Calculated properties

Mg2SiO4 in Pbam, (010) surface, 8.8 Å film
functional: PBEsol
surface energy per unit area: 1.70 J/m²

hexagonal Ru3Fe(0001) surface in No. 194, slab thickness = 6.2 Å
functional: PET-OMat-S (machine-learned potential)
surface energy per unit area: 2.39 J/m²

tetragonal ScYN2(110) surface in No. 123, slab thickness = 11.8 Å
functional: MACE-MPA-0 (machine-learned potential)
surface energy per unit area: 1.04 J/m²

trigonal VTiHfN3(11-20) surface in No. 156, slab thickness = 9.2 Å
functional: r2SCAN+rVV10
remark: doubtful: it includes the strain energy of another functional's geometry
surface energy per unit area: 2.82 J/m²

tetragonal CdPd2La2(101) surface in No. 127, slab thickness = 7.0 Å
functional: MACE-MPA-0 (machine-learned potential)
surface energy per unit area: 0.90 J/m²

monoclinic BiSbSeTe2(010) surface in No. 8, slab thickness = 8.5 Å
functional: PET-MAD-S 1.6 (machine-learned potential)
surface energy per unit area: 0.30 J/m²

orthorhombic Cu5Mg3(010) surface in No. 38, slab thickness = 12.0 Å
functional: PBE
remark: doubtful: it includes the strain energy of another functional's geometry
surface energy per unit area: 1.23 J/m²

MnP-type PdGe in Pnma, (001) surface, 6.3 Å film
functional: PET-OMAD-S (machine-learned potential)
surface energy per unit area: 1.27 J/m²

trigonal Sn2ZnPt(11-20) surface in No. 164, slab thickness = 6.6 Å
functional: PET-MAD-S 1.6 (machine-learned potential)
surface energy per unit area: 0.90 J/m²

TaNbN2 in Pmc21, (010) surface, 11.5 Å film
functional: PET-OMat-S (machine-learned potential)
surface energy per unit area: 0.96 J/m²

tetragonal Al2CuNi(110) surface in No. 123, slab thickness = 4.1 Å
functional: PBEsol
remark: doubtful: it includes the strain energy of another functional's geometry
surface energy per unit area: 1.76 J/m²

SC16 gallium monoarsenide(110) surface in No. 205, slab thickness = 4.9 Å
functional: LDA
remark: doubtful: the cells may differ in a second way, such as a distortion that only some of them made, so their differences needn't come from the stated change
surface energy per unit area: 0.74 J/m²
experiment: GaAs (zinc-blende, F-43m): surface energy = 0.86 J/m² ((110) face)